{"formula": "Sr3B2S6", "sg": "C2/c, no. 15", "xc": "r²SCAN+rVV10", "shear elastic modulus [GPa]": 24, "Young's modulus E [GPa]": 60}
{"formula": "Na2Zn2Si2O7", "sg": "C2221, no. 20", "xc": "r²SCAN", "shear elastic modulus [GPa]": 41, "Young's modulus E [GPa]": 104}
{"formula": "YFe8Ga4", "sg": "I4/mmm, no. 139", "xc": "r²SCAN", "shear elastic modulus [GPa]": 64, "Young's modulus E [GPa]": 163}
{"formula": "AgCuZnGeTe4", "sg": "I-4", "xc": "r²SCAN", "shear elastic modulus [GPa]": 20, "Young's modulus E [GPa]": 54}